Computed values

We ran revPBE on CsCrP2Se7 (C2, No. 5) and found that its max. atomic spin moment ms is 2.700 μ_B.
When TaSiCSn (Pmm2, No. 25) (pressure: 20 GPa) is calculated with PET-OMat-S (machine-learned potential), the average volume per atom is 15.0 Å³ per atom.
We ran DFT-PBE on yttrium indium nitride (YIn3N4) (Pmmm, No. 47) (remark: doubtful) and found that its near-Fermi-level density of states (DOS, window half-width ≈ 0.2 eV) is 0.010 states/eV per atom.
When CuBiOTe (P4/nmm, No. 129) (-1.5% uniaxial strain parallel to [001]) is calculated with PET-OMAD-S (machine-learned potential), the strain-induced change in total energy is 0.779 meV/atom and the σ (uniaxial, tension positive) is -0.863 GPa.
We ran DFT-PBEsol on In4P3As (R3m) (+2% biaxial strain in the (0001) plane, other dimensions held) and found that its mean NN distance is 2.580 Å, its minimum distance from As to its nearest neighbors is 2.635 Å and its longest As bond length in the first coordination shell is 2.653 Å.
We ran optB88-vdW on a 2D form of Al2SeS and found that its conduction band minimum below the vacuum level is 4.02 eV.
When zirconium molybdenum sulfide (ZrMoS4) (P-6m2, No. 187) is calculated with GFN1-xTB (tight binding) (remark: doubtful: it relaxed to a cell whose proportions differ from the given one's by over 8%), the min. optical phonon freq. at Γ (imag. as negative) is 24.96 cm⁻¹.
We ran B3PW91 on SnGe3SeTe3 (Cm) and found that its computed smallest direct gap is 1.307 eV.
When face-centered cubic Ir (+0.75% isotropic strain within the (111) plane) is calculated with SevenNet-0 (machine-learned potential), the strain-induced change in total energy is 1.838 meV/atom and the direction-averaged in-plane stress σip (positive for tension) is 2.641 GPa.
When lanthanum scandium niobium oxide (LaScNb2O8) (I-4, No. 82) is calculated with mBJ, the computed smallest direct gap is 4.306 eV.
We ran DFT-PBE on scandium tantalum palladium germanide (ScTaPd2Ge2) (R3m, No. 160) and found that its crystallographic density Dx is 8.640 g/cc, its mean NN distance is 2.595 Å, its a is 4.290 Å, its cell parameter along the c axis is 21.13 Å and its average distance from the Ge site to the atoms in its nearest-neighbour shell is 2.808 Å.
When lead zinc telluride (Pb3ZnTe4) (Cmmm, No. 65) is calculated with PET-MAD-S 1.6 (machine-learned potential), the average volume per atom is 32.2 Å³ per atom.
When sodium scandium bismuth antimonide (NaScBi2Sb2) (Pm, No. 6) is calculated with AM05 (remark: doubtful), the density of states at the Fermi level is 0.503 states/eV per atom.
When scandium titanium oxide (ScTiO3) (Pm-3m, No. 221) (pressure: 4 GPa) is calculated with DFT-PBEsol, the near-Fermi-level density of states (DOS, window half-width ≈ 0.2 eV) is 0.503 states/eV per atom.
When FePd3Co3Al intermetallic (P-4m2, No. 115) is calculated with DFT-PBEsol, the near-Fermi-level density of states (DOS, window half-width ≈ 0.2 eV) is 0.911 states/eV per atom, the spin polarization P close to the Fermi level is -56.89 % and the max. atomic spin moment ms is 2.942 μ_B.
When Sr6CN2S (P4/mmm) is calculated with DFT-r2SCAN (remark: without LO-TO splitting), the ω_max(Γ) is 476 cm⁻¹.